DFT results

crystal	symmetry	functional	remark	energy relative to the I4122 structure [meV/atom]
CdSb$_2$	Pa$\bar{3}$, cubic	HSEsol	doubtful: it includes the strain energy of another functional's geometry	219.2